DFT results

Compound, Symmetry, System, Method, Result
rhombohedral Ta2W3Mo2, R-3m, -, r2SCAN meta-GGA, ΔE_f -0.13 eV/atom
YPd2Sn, P63/mmc, "(10-10) surface, 7.8 Å film", DFT (PBEsol), surface energy γ 1.62 J/m²
hexagonal ordered TaSe1.5Te0.5, P-6m2, "neutral Va_Se (site 2 of 3), 36-atom supercell", r²SCAN+D3(BJ), electronic DOS in a window of about ±0.4 eV centered on the Fermi energy 0.636 states/eV per atom
CsAuTe, -, "(001) film, about 14 Å thick, with Rb for the outermost Cs", r2SCAN meta-GGA, electron affinity (EA) 2.32 eV
In3Te, R-3m, -, DFT (PBEsol), ΔE_f -0.10 eV/atom
rhombohedral CaBi2TiO6, R3, "Zn_Bi (3-fold site), substituted fraction x = 1/6", r2SCAN meta-GGA, calculated largest E_g near the Fermi energy 2.426 eV; calculated E_gap (HOMO-LUMO) 0.195 eV
FeNi2S4, I41/amd, "neutral Ni-on-S antisite, 28-atom cell", AM05, electronic DOS in a window of about ±0.4 eV centered on the Fermi energy 0.642 states/eV per atom; spin polarization ratio near the Fermi energy -28.80 %; net spin magnetisation per cell 5.656 Bohr magnetons; maximum site-projected spin moment 2.076 Bohr magnetons
Al3GaS6, Cm, -, DFT (PBEsol), ΔE_f -0.95 eV/atom